DFT results

Calculations on SnCsH (Ama2, no. 40) with PET-OMAD-S (machine-learned potential) yield a bulk modulus of 11 GPa.
With HSE06 hybrid DFT, we obtain for Pt2Nb (Fd-3m, no. 227) a bulk modulus of 268 GPa.
With DFT (PBEsol), we obtain for Cu2S3 (Fdd2, no. 43) a bulk modulus of 86 GPa.
Calculations on InRbCs2F4 (P2/m, no. 10) with DFT (PBEsol) yield a bulk modulus of 30 GPa.
With DFT (PBEsol), we obtain for ScYCTe (P6_3mc, no. 186) a bulk modulus of 100 GPa.
Calculations on Hg7S3Te4 (Imm2) with MACE-MPA-0 (machine-learned potential) yield a bulk modulus of 36 GPa.
Calculations on GaIn4AsSb4 (Imm2, no. 44) with DFT (PBEsol) yield a bulk modulus of 46 GPa.
Calculations on Ag2CsCl2I (P2_1/m, no. 11) with DFT (PBEsol) yield a bulk modulus of 11 GPa.
With PET-OMAD-S (machine-learned potential), we obtain for CdPb3Te4 (C2/m, no. 12) a bulk modulus of 43 GPa.
Calculations on Hg4SSeTe2 (I-42m, no. 121) with Stillinger-Weber (force field) yield a bulk modulus of 49 GPa.
Calculations on YHCl2 (P6_3/mmc, no. 194) with rVV10 yield a bulk modulus of 33 GPa.
With DFT (PBEsol), we obtain for GaInMn2 (P4/mmm, no. 123) a bulk modulus of 127 GPa.